| crystal | space group | system | theory | remark | result |
|---|---|---|---|---|---|
| diamond-cubic Ge | - | interstitial Si atom, charge +2 | DFT-HSE06 | from a small supercell, whose images affect the defect strongly | isotropic on-site force constant of Si 4.3 eV/Å² |
| elementary step P2_ads → 2 P_ads at the Si-terminated CoSi2(111) surface | - | - | harmonic transition-state theory on r²SCAN+rVV10//rev-vdW-DF2 | the same calculation in rev-vdW-DF2 missed its lab check on barriers; the saddle has no imaginary mode on a rigid slab | log10(k_1/s⁻¹), forward step, T = 200 °C 7.3; log10(k_1/s⁻¹), forward step, T = 300 °C 8.2; log10(k_1/s⁻¹), forward step, T = 400 °C 8.9; 300 °C reverse rate constant per site at unit coverages, log10(k/s⁻¹) 11.4 |
| layered hexagonal (held flat) AlN with compensating vacancies on 4.17% of the cation sites and compensating vacancies on 4.17% of the N sites | - | stress-free, Al46N46 cell | r²SCAN+rVV10 | - | Bader charge of Al (average) 2.52 e; Bader charge of N (average) -2.52 e |
| gas-phase reaction Pt(CH2CHCH2)2 → Pt + CH2CHCH2CH2CHCH2 | - | - | RPBE//PBE0-D3(BJ) | not checked against measurements; spin-orbit coupling is treated only roughly; a ground state's spin is unsure | reaction enthalpy at 298 K 326.5 kJ mol⁻¹ |
| an isolated pair of neutral H and Mo atoms | - | lowest electronic state found, relative to the separate atoms | scalar-relativistic CCSD(T) | not checked against measurements | two-body interaction energy at 0.07 Å separation 5011.1 eV; two-body interaction energy at 0.1 Å separation 2934.2 eV; two-body interaction energy at 0.125 Å separation 2036.3 eV; two-body interaction energy at 0.15 Å separation 1477.9 eV; two-body interaction energy at 0.2 Å separation 861.0 eV; two-body interaction energy at 0.25 Å separation 557.2 eV |
| gaseous MoCpF2 | - | name: (cyclopentadienyl)difluoromolybdenum | ωB97X-D3(BJ) | a ground state's spin is unsure | shortest center-to-ligand Mo-C distance 2.325 Å; longest Mo–C distance from the central atom to a ligand 2.368 Å; central atom–ligand distance d(Mo–F) 1.914 Å; angle at Mo between the Cp ring center and F 135 deg; F-Mo-F bond angle 89 deg |
| adsorbed W(CO) on W(110) | - | - | RPBE//rev-vdW-DF2 | the same calculation in rev-vdW-DF2 missed its lab check | E_form using solid W and CH4, H2O and H2 gases as references 2.26 eV |
| gas-phase ligand-exchange reaction WCl6 + AlH(CH3)2 → WHCl5 + Al(CH3)2Cl | - | - | ωB97M-V//ωB97X-D3(BJ) | not checked against measurements | enthalpy of activation at 298 K (singlet pathway, from separated reactants) 11.9 kJ mol⁻¹ |
| gas-phase dissociative ionization e⁻ + In(allyl)Me2 → In(allyl)Me + CH3⁺ + 2 e⁻ | - | - | B2GP-PLYP-D3(BJ)//ωB97X-D3(BJ) | not checked against measurements | 0 K thermochemical threshold energy 12.35 eV |
| Cu2 Zn1 Zr1 | Fm-3m | r2SCAN structure | LAK | - | product of bulk resistivity and electron mean free path, ρ₀λ, for constant mean free path 15.4 ×10⁻¹⁶ Ω m² |
| complex formed between IrH(CO)4 and CH3 prior to the gas-phase abstraction yielding Ir(CO)4 and CH4 | - | doublet | ωB97X-D3(BJ) | - | entropy with respect to the infinitely separated reactants (298 K, 1 bar) -71.6 J/(mol K); q_Hirshfeld (first reactant fragment) 0.00 e; net spin population on the first reactant fragment 0.03 |
| bare anatase TiO2(101) | - | reaction Ti* + NbF5(g) → [1 Nb in Ti's place, with 1 F adsorbed]* + TiF4(g) at a top Ti atom (originally bonded to 5 O), 1.55 nm² cell | RPBE//r²SCAN+rVV10 | not checked against measurements | reaction energy of the conversion -0.58 eV |
| gas-phase reaction SiEt(NMe2)3 → SiH(NMe2)3 + C2H4 | - | - | PBE0-D3(BJ) | not checked against measurements | reaction enthalpy at 298 K 140.6 kJ mol⁻¹; ΔrS(298 K, 1 bar) 157 J/(mol K) |
| the gas-phase reaction SiH3N(C(CH3)(NCH3))(CH3) → HMe-amd + SiH2 | - | HMe-amd: N,N'-dimethylacetamidine | rev-vdW-DF2//PBE0-D3(BJ) | not checked against measurements | reaction enthalpy at 298 K 267.2 kJ mol⁻¹ |
| gas-phase reaction Sb(NHtBu)3 → Sb(NHtBu)2 + NHtBu | - | - | ωB97M(2)//PBE0-D3(BJ) | not checked against measurements | bond-breaking enthalpy at 298 K 266.3 kJ mol⁻¹ |
| isolated neutral Br–Nb atom pair | - | lowest electronic state found, spin-unrestricted | scalar-relativistic r²SCAN | - | expectation value of S² at a separation of 2.2 Å 6.02 |
| amorphous Zn2SiO4 network | - | reaction Si-O + HF → Si-F + H-O of one molecule with one Si-O bond, mean over 2 typical bonds | r²SCAN on r²SCAN+rVV10 geometries | barely checked against measurements; a learned potential made the glass; probably about 0.2 eV too low, to judge by coupled cluster on molecules; the search is unsure in glasses with a metal; many such bonds gave no path; the molecule may have easier ways to react; at some sites a higher saddle may lie on the way | transition state energy E_TS (referenced to the free gas and pristine glass) 1.21 eV |
| Si-I | - | interstitial Mo atom, charge +1, spin 1/2, about C3v symmetry | DFT-HSE06 | sensitive to the k-mesh | total spin population on the Mo atoms 0.47 electrons; total spin population on the Si atoms 0.53 electrons |
| C replacing Si at the coincidence heterointerface of the tetragonal polymorph of WSi2, (110) face, and the Ti-terminated (111) face of TiN | - | one solute atom per 0.71 nm², matched at 4:9 surface cells, rotated by 0.2°, TiN strained by 1.2% and 0.4% | DFT-r2SCAN | not checked against measurements; an idealized interface, with no sites tried inside the TiN; the solute relaxes over 1 Å off that site | min E_seg vs. substitutional solute in bulk WSi2 (E_seg < 0: segregation favored) -2.11 eV |
| gas-phase reaction ZnMe(NHMe) → ZnMe + NHMe | - | - | a collision-limit estimate on CCSD(T)//PBE0-D3(BJ) | not checked against measurements | common logarithm of an upper bound on the high-pressure-limit rate constant in s⁻¹ at 200 °C -19.1; common logarithm of an upper bound on the high-pressure-limit rate constant in s⁻¹ at 300 °C -12.7; common logarithm of an upper bound on the high-pressure-limit rate constant in s⁻¹ at 400 °C -8.2 |
| a free-standing (-111) film of 6 cation layers cut from monoclinic (P21/c) Hf0.5Zr0.5O2 | - | Hf and Zr in alternate planes, bare, doped with 2 Gd for Hf and 1 O vacancy per 44 Å² cell, dopants in the second cation layer | r²SCAN+rVV10 | not checked against measurements; includes a move of the O vacancy to the surface | energy to dissolve cubic bixbyite Gd2O3 in the host and precipitate monoclinic HfO2 0.186 eV per Gd; doping-induced shift of the dopant-side vacuum level relative to the far-side vacuum level -0.33 eV |
| the gas-phase reaction CH2CHCHCH2 → CH2CHCCH + H2 | - | - | ωB97M-V//PBE0-D3(BJ) | not checked against measurements | reaction enthalpy at 298 K 185.2 kJ mol⁻¹ |
| gaseous NiCl(NH2)⁺ | - | doublet, cation of: amidochloronickel | ωB97X-D3(BJ) | a ground state's spin is unsure | E_ZPE 0.682 eV; lowest harmonic frequency 30 cm^-1; largest harmonic wavenumber 3527 cm^-1 |
| methylated amorphous SiO2 (a model of SiOCH), with 2.8 Si-CH3 and 1.4 OH per nm² | - | pentakis(dimethylamido)tantalum adsorbed, 1.45 nm² cell | transition-state theory on r²SCAN+rVV10 | not checked against measurements; one patch of a glass that a learned potential made; the slab may have a lower form | Arrhenius activation energy of molecular desorption at 250 °C 0.85 eV; log10(ν_des / s⁻¹) for desorption of the intact molecule at 250 °C 19.6; decadic logarithm of the molecular desorption rate constant in s⁻¹ at 150 °C 9.5; decadic logarithm of the molecular desorption rate constant in s⁻¹ at 250 °C 11.4; decadic logarithm of the molecular desorption rate constant in s⁻¹ at 350 °C 12.8 |
| gas-phase reaction Ru(cymene) + Si(OH)4 → RuH(OSi(OH)3)(cymene) | - | second reactant: a molecular model of a silanol, in a model with no Si-H; surface modeled: silica; cymene: p-cymene | ωB97X-D3(BJ) | - | Hirshfeld charge on Ru in the product 0.40 e |
| O/Cu(111) adlayer system with atomic O | - | 0.9 nm² cell | rev-vdW-DF2 | - | mean energy of formation per adsorbate from O2(g) at 1.1 per nm² -1.75 eV; mean energy of formation per adsorbate from O2(g) at 4.4 per nm² -1.76 eV |
| gas-phase reaction ZnCl(NSi2H6) → ZnCl + NSi2H6 | - | NSi2H6: disilylamido | ωB97M-V//PBE0-D3(BJ) | not checked against measurements | bond-breaking enthalpy at 298 K 375.5 kJ mol⁻¹; reaction Gibbs energy, Δ_rG, at T = 298 K and p = 1 bar 324 kJ mol⁻¹; reaction Gibbs energy, Δ_rG, at T = 500 K and p = 1 bar 288 kJ mol⁻¹; reaction Gibbs energy, Δ_rG, at T = 700 K and p = 1 bar 253 kJ mol⁻¹ |
| low-density a-InGaZnO4 (ρ = 5.24 g/cm³) | - | O atom (bonded to 1 In, 1 Ga and 1 Zn; 2.32 Å from the defect) at an O vacancy holding one H (charge -1; as H on metal; the missing O was bonded to 2 Ga and 1 Zn; nearest metals Ga at 1.4 Å, Ga at 1.4 Å, Zn at 1.9 Å, Ga at 3.8 Å and In at 3.8 Å) | HSE06 on r²SCAN geometries | such values missed their lab check; a learned potential made the glass; metals trap two of the electrons, and in HSE06 such forms are almost never as stable as charge +1 | ¹⁷O QCC (C_Q) -7.40 MHz |
| a-In-Ga-Zn-O (In:Ga:Zn = 1:1:4) containing an H_i defect | - | - | HISS + transition-state theory with r²SCAN prefactors | a learned potential made the glass; the activation energy is too high, to judge by measurements | standard deviation across samples of the Arrhenius activation energy of defect diffusion, charge state +1, 100 to 400 °C 0.12 eV |
| gas-phase dissociative ionization e⁻ + Si(allyl)Cl3 → SiCl3 + allyl⁺ + 2 e⁻ | - | - | r²SCAN-D4//ωB97X-D3(BJ) | not checked against measurements | 0 K thermochemical threshold energy 11.20 eV |
| an isolated pair of neutral Rb and Zr atoms | - | lowest electronic state found, head-on collision, by centre-of-mass energy | scalar-relativistic r²SCAN | not checked against measurements; r2SCAN's free Zr atom has a configuration that isn't the lowest in CCSD(T) | closest-approach distance at 1 eV 2.358 Å; closest-approach distance at 3 eV 2.098 Å; closest-approach distance at 10 eV 1.793 Å; closest-approach distance at 30 eV 1.503 Å; closest-approach distance at 100 eV 1.181 Å |
| surface reaction MoNF5(ads) → MoF5(ads) + N(ads) on the Mo/N termination of β-Mo2N(001) | - | - | r²SCAN+rVV10//rev-vdW-DF2 | the same calculation in rev-vdW-DF2 missed its lab check; may include the slab's own magnetism | barrier height from the adsorbed reactant to the transition state 0.83 eV |